[HSE06] La3AlS (space group Pm-3m): electronic density of states near the Fermi level (within about 0.2 eV) = 0.423 states/eV per atom, modulus of rigidity (Hill average) = 30.38 GPa, polycrystalline Young's modulus (Hill) = 77.28 GPa, single-crystal elastic constant C11 = 142.7 GPa, single-crystal elastic constant C12 = 13.32 GPa, single-crystal elastic constant C44 = 17.32 GPa
[HSE06+D3(BJ)] Nb2WMoS4Se4 (space group Pmm2) (remark: doubtful: the cell and its end members may not have kept one structure): enthalpy of mixing ΔH_mix from the P-6m2 end members MoNbS2Se2 and WNbS2Se2 = -1.552 meV per atom
[PBEsol] Zn3MgS2Se2 (space group R3m), under uniaxial strain of -0.5% in the [0001] direction: volume per atom = 22 A^3/atom
[HSE12s] Mo3Ta (space group Immm): calculated E_gap = 0.0 eV
[r²SCAN] MgSnGe2O6 (space group R3) (remark: doubtful: it includes the strain energy of another functional's geometry): E_f = -1.9 eV per atom
[r²SCAN] Ga5InSb6 (space group P3m1) (remark: without LO-TO splitting): maximum zone-center phonon frequency (no LO-TO splitting) = 221 cm⁻¹
[r²SCAN] Au2Zn3 (space group R-3m): D_calc = 12.70 g/cm3, mean nearest-neighbour distance = 2.698 Å, unit cell dimension a = 4.403 Å, lattice parameter c = 13.79 Å, mean distance between the gold site and the 14 closest atoms = 2.896 Å
[PBEsol] KLiSnS2 (space group C2/m): lowest zone-center optical phonon frequency (negative if imaginary) = 36.58 cm⁻¹, average ε_∞ = 5.018, n_∞ (orientational average) = 2.240
[r²SCAN] Nb4Zr (space group C2/m), same cell size and shape as TiNb4: electronic density of states near the Fermi level (within about 0.2 eV) = 1.432 states/eV per atom
[r²SCAN] zirconium disilicide (ZrSi2) (space group Cmcm) (remark: without LO-TO splitting): maximum zone-center phonon frequency (no LO-TO splitting) = 454 cm⁻¹
[PBEsol] Zn4Be4S5Se3 (space group R3m) (remark: without LO-TO splitting): maximum zone-center phonon frequency (no LO-TO splitting) = 613 cm⁻¹
[WC] BiNa2KBr6 (space group R3) (remark: doubtful: it includes the strain energy of another functional's geometry): E_f = -1.4 eV per atom
[HSE06] Ba2PdAuP2 (space group P-6m2): K_0 = 67 GPa
[PBEsol] B2PN (space group P-4m2): modulus of rigidity (Hill average) = 214.5 GPa, polycrystalline Young's modulus (Hill) = 491.7 GPa, single-crystal elastic constant C11 = 515.7 GPa, single-crystal elastic constant C12 = 39.76 GPa, single-crystal elastic constant C13 = 118.2 GPa
[HSE06] La2PdCuGe2 (space group P-6m2), at 1.5 GPa: volume per atom = 22 A^3/atom
[PBEsol] HgCdMg2S2Se2 (space group Pmm2), under biaxial strain of +1.5% in the (010) plane (remark: without LO-TO splitting): maximum zone-center phonon frequency (no LO-TO splitting) = 321 cm⁻¹
[LC-ωPBE] KRbS5 (space group Cm), same cell size and shape as RbKSe5: calculated E_g (direct) = 7.352 eV
[r²SCAN] AlKSe2O8 (space group C2/m): ε_s = 6
[LAK] PtPdFe2 (space group I-4m2): electronic density of states near the Fermi level (within about 0.4 eV) = 0.677 states/eV per atom, spin polarization P close to the Fermi level = -66.89 %, highest spin magnetic moment among all atomic sites = 3.317 μ_B
[HLE17] CaSrNCl (space group R3m): calculated E_g (direct) = 2.728 eV
[HSE06] Ga2VTa (space group Amm2), under biaxial strain of +1.6% in the (001) plane (remark: without LO-TO splitting): maximum zone-center phonon frequency (no LO-TO splitting) = 304 cm⁻¹
[r²SCAN] CuAu2Ta (space group P4/mmm): lowest zone-center optical phonon frequency (negative if imaginary) = 81.68 cm⁻¹
[PBEsol] BaSrGaGe (space group Amm2) (remark: without LO-TO splitting): maximum zone-center phonon frequency (no LO-TO splitting) = 180 cm⁻¹
[PBEsol] TaTiN (space group P4/mmm): electronic density of states near the Fermi level (within about 0.2 eV) = 0.365 states/eV per atom, Fermi velocity averaged over the Fermi surface = 3.781 10⁵ m/s, ħω_p (directional average) = 4.298 eV, intraband plasma energy for polarisation parallel to the basal plane = 4.470 eV, c-axis Drude plasma frequency = 3.932 eV, mean ρ_0 × λ over crystal directions = 13.19 10⁻¹⁶ Ω m²